Simulation summary

We ran hybrid DFT (HSE06) on Co5 Rb1 S8 (space group C2/m) and found that its calculated Eg^dir is 1.65 eV and its calculated band gap in the presence of spin-orbit coupling is 1.26 eV. We ran hybrid DFT (HSE06) on Cs2UBr5F (space group Cm) and found that its calculated Eg^dir is 3.33 eV. We ran hybrid DFT (HSE06) on HgNb2O6 (space group C2/m) and found that its calculated Eg^dir is 4.16 eV, its calculated band gap in the presence of spin-orbit coupling is 3.57 eV and its calculated direct gap Eg,dir with spin-orbit coupling included is 4.12 eV. When Na3Ce2ScS6 (space group C2/m) is calculated with DFT (r2SCAN), the calculated Eg^dir is 0.62 eV. When La2O2ICl (space group P4mm) is calculated with hybrid DFT (HSE06), the calculated Eg^dir is 4.86 eV, the calculated band gap in the presence of spin-orbit coupling is 4.53 eV and the calculated direct gap Eg,dir with spin-orbit coupling included is 4.53 eV. When La2Bi2Ti3O12 (space group Fmm2) is calculated with GW (G0W0@r2SCAN), the calculated Eg^dir is 4.17 eV, the Z_VBM is 0.75, the spectral weight of the quasiparticle peak at the CBM is 0.76, the calculated band gap in the presence of spin-orbit coupling is 3.97 eV and the calculated direct gap Eg,dir with spin-orbit coupling included is 4.13 eV. We ran r2SCAN+U+rVV10 on Br4 Mn1 Rb2 (space group P2_1/m) and found that its calculated Eg^dir is 4.18 eV. We ran DFT (r2SCAN) on BaPdRhO6 (space group P312) and found that its calculated Eg^dir is 0.40 eV. When Mo3 O8 Tl1 (space group C2/m) is calculated with hybrid DFT (HSE06), the calculated Eg^dir is 2.40 eV. When Cu1 F9 K3 Ni2 (space group C2/m) is calculated with hybrid DFT (HSE06), the calculated Eg^dir is 4.38 eV. When Br1 F6 Li1 (space group C2/m) is calculated with hybrid DFT (HSE06), the calculated Eg^dir is 4.86 eV and the calculated band gap in the presence of spin-orbit coupling is 4.68 eV. We ran hybrid DFT (HSE06) on Bi1 Cs1 I6 Li2 (space group R-3) and found that its calculated Eg^dir is 3.78 eV, its calculated band gap in the presence of spin-orbit coupling is 2.52 eV and its calculated direct gap Eg,dir with spin-orbit coupling included is 2.62 eV. When ZnPO3F (space group P-1) is calculated with hybrid DFT (HSE06), the calculated Eg^dir is 6.33 eV and the calculated band gap in the presence of spin-orbit coupling is 6.18 eV. We ran hybrid DFT (HSE06) on O4 Ta1 Ti1 (space group Cmm2) and found that its calculated Eg^dir is 1.79 eV and its calculated band gap in the presence of spin-orbit coupling is 1.75 eV. We ran hybrid DFT (HSE06) on Al1 Ga1 O4 Ra1 (space group P321) and found that its calculated Eg^dir is 5.00 eV, its calculated band gap in the presence of spin-orbit coupling is 4.90 eV and its calculated direct gap Eg,dir with spin-orbit coupling included is 4.97 eV. When Ga1 I1 Te1 (space group Pmn2_1) is calculated with hybrid DFT (HSE06), the calculated Eg^dir is 2.52 eV, the calculated band gap in the presence of spin-orbit coupling is 1.97 eV and the calculated direct gap Eg,dir with spin-orbit coupling included is 2.17 eV. When LiPaAsN (space group P4/nmm) is calculated with hybrid DFT (HSE06), the calculated Eg^dir is 0.49 eV, the calculated band gap in the presence of spin-orbit coupling is 0.28 eV and the calculated direct gap Eg,dir with spin-orbit coupling included is 0.36 eV. We ran hybrid DFT (HSE06) on Hf2 O7 Sc2 (space group C2/m) and found that its calculated Eg^dir is 6.17 eV, its calculated band gap in the presence of spin-orbit coupling is 6.07 eV and its calculated direct gap Eg,dir with spin-orbit coupling included is 6.16 eV. When Ba3 Lu2 O9 W1 (space group P-3m1) is calculated with hybrid DFT (HSE06), the calculated Eg^dir is 3.84 eV, the calculated band gap in the presence of spin-orbit coupling is 3.71 eV and the calculated direct gap Eg,dir with spin-orbit coupling included is 3.71 eV. We ran hybrid DFT (HSE06) on O3 Pr1 V1 (space group P2_1/c) (remark: 4f levels left out) and found that its calculated Eg^dir is 2.90 eV. When Ca2LaGeS4Cl3 (space group Cmc21) is calculated with hybrid DFT (HSE06), the calculated Eg^dir is 3.78 eV and the calculated band gap in the presence of spin-orbit coupling is 3.58 eV. We ran hybrid DFT (HSE06) on Ca2V3O8 (space group C2/m) and found that its calculated Eg^dir is 2.70 eV. We ran hybrid DFT (HSE06) on (CH3NH3)2AgInBr6 (space group P-3) and found that its calculated Eg^dir is 3.42 eV and its calculated band gap in the presence of spin-orbit coupling is 3.36 eV. When Co1 Mo1 O8 Pa2 (space group I-4) is calculated with r2SCAN+U, the calculated Eg^dir is 2.48 eV and the calculated band gap in the presence of spin-orbit coupling is 2.22 eV.